DFT results

Formula; System; Method; Remark; Result
a free-standing (111) film of 5 cation layers cut from polar orthorhombic (Pca21) ZrO2; polar axis c, with 1 × (OH⁻ added on the positive face and H⁺ added on the negative face) per 46 Å² cell; r2SCAN+rVV10; not checked against measurements; "surface energy σ (mean of both faces, relative to the crystal and free H2O at 0 K) 1.17 J/m^2; relative energy (references: bulk monoclinic P21/c and free H2O, 0 K) 368.1 meV per cation; energy of the parent bulk crystal relative to the bulk monoclinic (P21/c) phase 34.8 meV per cation; reaction energy relative to the bare film per pair of charges added to the surfaces, with uptake of H2O (negative if favorable) -2.410 eV"
a free-standing (011) film of 8 cation layers cut from polar orthorhombic (Pca21) HfO2; polar axis c, at +1.5% biaxial strain, with 1 × (OH⁻ added on the positive face and H⁺ added on the negative face) per 38 Å² cell; LDA on r2SCAN+rVV10 geometries; not checked against measurements; "surface energy σ (mean of both faces, relative to the equally strained crystal and free H2O at 0 K) 1.32 J/m^2; energy relative to the bulk monoclinic (P21/c) phase without strain and free H2O at 0 K 478.5 meV per cation; energy of the corresponding bulk at the same strain with respect to unstrained monoclinic (P21/c) bulk 84.8 meV per cation; reaction energy relative to the bare film per pair of charges added to the surfaces, with uptake of H2O (negative if favorable) -2.837 eV"
freestanding (110)-oriented Hf0.5Zr0.5O2 thin film 8 cation layers thick, cut from the ferroelectric orthorhombic Pca2_1 phase; c as the polar axis, Hf layers alternating with Zr layers, each surface carrying 1 adsorbed NH3 per 37 Å²; one-shot HSE06 on r2SCAN+rVV10 orbitals and geometries; not checked against measurements; "surface energy σ (mean of both faces, relative to the crystal and free NH3 at 0 K) 0.97 J/m^2; relative energy (references: bulk monoclinic P21/c and free NH3, 0 K) 345.4 meV per cation; energy of the parent bulk crystal relative to the bulk monoclinic (P21/c) phase 66.7 meV per cation; adsorption energy per NH3 relative to the bare film (negative if favorable) -1.429 eV"